{"compound": "ordered Ga0.125Al0.875N", "space_group": "No. 8", "system": "substitutional Ti impurity at the Ga site (TiGa), an ordered alloy", "method": "r2SCAN with HSE06 band edges", "remark": "such peaks were too low in GaN; this method missed its lab check on levels", "luminescence band maximum for radiative capture of a hole by the defect with charge 0 [eV]": 3.04}
{"compound": "corundum-type gallium oxide", "system": "Cl interstitial (Cl(i))", "method": "r2SCAN with HSE06 band edges", "remark": "a lower state may be missing; the guest may have taken a host atom's site; a further charge may be stable", "lower end of the stable charge-state range [e]": -1}
{"compound": "gas-phase reaction Sc(hmds)3 → Sc(hmds)2 + hmds", "system": "hmds: bis(trimethylsilyl)amido", "method": "a collision-limit estimate on PBE0-D3(BJ)", "remark": "not checked against measurements", "log10(k∞,max/s⁻¹) at 200 °C": -28.4, "log10(k∞,max/s⁻¹) at 300 °C": -19.5, "log10(k∞,max/s⁻¹) at 400 °C": -13.2}
{"compound": "NHNH(a) → NHN(a) + H(a) on TiN(100)-N/Ti", "method": "harmonic transition-state theory on rev-vdW-DF2", "remark": "this method missed its lab check on barriers", "log₁₀ of the forward rate constant kf (s⁻¹) at 200 °C": -1.9, "log₁₀ of the forward rate constant kf (s⁻¹) at 300 °C": 0.7, "log₁₀ of the forward rate constant kf (s⁻¹) at 400 °C": 2.5, "log10 kb (s⁻¹ per site, unit coverages) at 300 °C": 7.3, "reactive sticking coefficient at 300 °C (log10)": 0.0}
{"compound": "gaseous thiophene", "system": "C atom (bonded to H, C and S; one of 2 alike), isolated molecule", "method": "r2SCAN on r2SCAN+rVV10 geometries", "ground-state partial charge on C from Bader analysis [e]": -0.34, "Bader charge on C in the core-hole state, including the charge of the hole [e]": -1.28}
{"compound": "isolated slab with 8 metal-atom layers built from bulk P42/nmc ZrO2 in the (001) orientation", "system": "indexed on a 3.6 × 3.6 × 5.2 Å cell, with 2 H2O taken up on each face per 26 Å² cell", "method": "one-shot HSE06 on r2SCAN+rVV10 orbitals and geometries", "remark": "not checked against measurements; it may have no barrier to the lower form; sensitive to the arrangement of H; only metastable", "shift in bulk-based ionization potential from the bare-slab value (averaged over both surfaces) [eV]": -1.29}
{"compound": "non-crystalline SiO2 with 4.1 surface OH groups per square nanometer", "system": "MoO2Cl2 adsorbed on a full inhibitor layer of CF3COOH (bound by CF3COOH + OH* → C2O2F3* + H2O; 3.4 per nm²), 1.45 nm² cell, gas at 10 Pa", "method": "transition-state theory on r2SCAN+rVV10", "remark": "not checked against measurements; one patch of a glass that a learned potential made; the slab has a lower form; with estimated vibrations", "log10 of the equilibrium fractional coverage of the molecular (non-dissociated) precursor state at 400 °C, ignoring its reactions": -9.4}
{"compound": "Ga3≡N• dangling bond near the Al2O3/Al0.25Ga0.75N(0001) interface", "system": "1.0 Å into the Al0.25Ga0.75N from interface 2, the N face, (000-1), of Al0.25Ga0.75N against Al2O3, total charge 0, reaction: N-H + H′2 → N-H′ + HH′", "method": "r²SCAN", "remark": "one path at one site in one model; not checked against measurements", "EIS − [E(neutral passivated site) + E(H2, gas)] [eV]": 0.88, "transition-state energy relative to the isolated neutral passivated site and gas-phase H2 [eV]": 2.80, "product-state energy referenced to the isolated neutral passivated defect and gaseous H2 [eV]": 0.88}
{"compound": "amorphous 3:2:1 indium-gallium-zinc oxide", "system": "O atom (of those within 4 Å) whose 1s level changes most at interstitial H (charge -1)", "method": "LAK ΔSCF on r2SCAN geometries", "remark": "not checked against measurements; a learned potential made the glass; without the cell's charged background, about 0.2 eV higher per unit of positive charge; some sites aren't minima in HSE06; some sites include a lasting rearrangement of the glass; most sites probably have a lower form", "ΔEB(O 1s) relative to the O average in the defect-free film (mean of 7 sites) [eV]": -0.14, "shift in O 1s core-electron binding energy (ΔCEBE) from the O average of the film without defects, minimum of 7 sites [eV]": -0.85, "O 1s chemical shift with respect to the average O 1s binding energy in the defect-free film, highest of 7 sites [eV]": 0.77}
{"compound": "α-alumina", "system": "Ge–vacancy complex (GeAl–VO), in its lowest form at each charge", "method": "HSE", "remark": "not checked against measurements", "ε(+/0) − Ev [eV]": 5.74, "d(ET − EV)/dp, +1/0 level [meV/GPa]": 25, "shift per unit pressure of the (+1/0) trap depth measured from the conduction band edge, EC − ET [meV/GPa]": 26}
{"compound": "the gas-phase ion-pair formation e⁻ + GeMeEt → GeMe⁺ + C2H5⁻ + e⁻", "method": "r2SCAN-D4//ωB97X-D3(BJ)", "remark": "not checked against measurements", "thermochemical threshold at 0 K [eV]": 9.90}
{"compound": "dipolar dissociation (DD) channel e⁻ + SiCl2Br → Br⁻ + [SiCl2]⁺ + e⁻ (gas phase)", "method": "CCSD(T)//ωB97X-D3(BJ)", "remark": "not checked against measurements", "thermochemical threshold at 0 K [eV]": 8.43}